With r2SCAN meta-GGA, we obtain for As$_{2}$Pt$_{5}$ (space group C2/c, no. 15) a 450 nm reflectance of 52 %, a 550 nm reflectance of 55 %, a 633 nm reflectance of 56 % and a 650 nm reflectance of 57 %.

Calculations on Fe$_{6}$RhSi (space group P4/mmm, no. 123) with r2SCAN meta-GGA yield a 450 nm reflectance of 54 %, a 550 nm reflectance of 59 %, a 633 nm reflectance of 63 % and a 650 nm reflectance of 63 %.